Calculated properties

optB88-vdW//r2SCAN+rVV10 run on bare Ru(0001), reaction Hf(NMe2)4 → C8H23HfN4* + H* (by C-H scission; Hf(NMe2)4 = tetrakis(dimethylamido)hafnium) at a full inhibitor layer of acetylacetone (enol) (bound by Hacac → C5H7O2* + ½ H2; 2.5 per nm²), 1.57 nm² cell (remark: not checked against measurements; the inhibitors move aside, over an unknown barrier) finished: TS energy relative to separated reactants = 0.03 eV, activation barrier relative to the adsorbed state = 1.20 eV, change in transition-state energy on inhibition, inhibited minus uninhibited, most favourable site on each surface = 2.76 eV, E(adsorbed products) − E(separated reactants) = -0.86 eV
ωB97M-V//r2SCAN+rVV10 run on amorphous SiO2 with 4.1 OH per 100 Å² of surface, reaction O-H* + HfCp2Me2 → O-Hf(C5H5)2Me* + CH4 (HfCp2Me2 = bis(cyclopentadienyl)dimethylhafnium) at a full inhibitor layer of trimethoxy(propyl)silane (bound by Si(nPr)(OMe)3 + H* → SiC5H13O2* + CH4O; 2.8 per nm²), less one molecule per cell,, 1.45 nm² cell (remark: not checked against measurements; one patch of a glass that a learned potential made; the slab has a lower form) finished: TS energy relative to separated reactants = -0.01 eV, activation barrier relative to the adsorbed state = 0.88 eV, change in transition-state energy on inhibition, inhibited minus uninhibited, most favourable site on each surface = 0.65 eV, E(adsorbed products) − E(separated reactants) = -2.47 eV, reaction energy between isolated reactants and isolated products = -2.07 eV
HSE06-D3(BJ)//r2SCAN+rVV10 run on NH2/NH-terminated amorphous Si3N4 (4.3 NH2/nm², 4.3 NH/nm²), reaction N-H* + MoO2Cl2 → N-MoO2Cl* + HCl at a full inhibitor layer of 2,2,6,6-tetramethyl-3,5-heptanedione (enol) (bound by Hthd + NH2* → C11H19O2* + NH3; 1.7 per nm²), less one molecule per cell,, 1.16 nm² cell (remark: not checked against measurements; its edge-sharing tetrahedra may be unusually reactive; one patch of a glass that a learned potential made; the reference layer relaxed to a lower form; the slab has a lower form) finished: TS energy relative to separated reactants = -0.27 eV, activation barrier relative to the adsorbed state = 1.06 eV, E(adsorbed products) − E(separated reactants) = -0.60 eV, reaction energy between isolated reactants and isolated products = -0.21 eV
rev-vdW-DF2//r2SCAN+rVV10 run on clean (110) facet of W, reaction Ru(EtCp)2 → C14H17Ru* + H* (by C-H scission; Ru(EtCp)2 = bis(ethylcyclopentadienyl)ruthenium) at a full inhibitor layer of butanethiol (bound by BuSH → C4H9* + S* + ½ H2; 2.7 per nm²), 1.48 nm² cell (remark: not checked against measurements; an unconfirmed saddle; the inhibitors move aside, over an unknown barrier) finished: TS energy relative to separated reactants = 0.78 eV, activation barrier relative to the adsorbed state = 1.60 eV, change in transition-state energy on inhibition, inhibited minus uninhibited, most favourable site on each surface = 4.24 eV
r2SCAN+rVV10 run on amorphous Al2O3 with 7.2 OH per nm², reaction [C4H10N]* + MoO2Cl2 → Cl* + [C4H10N]MoO2Cl at a full inhibitor layer of butylamine (bound by BuNH2 + OH* → C4H10N* + H2O; 3.6 per nm²), 1.11 nm² cell (remark: not checked against measurements; from a constrained structure, not a true saddle; one patch of a glass that a learned potential made; the slab has a lower form) finished: TS energy relative to separated reactants = 0.52 eV, activation barrier relative to the adsorbed state = 1.49 eV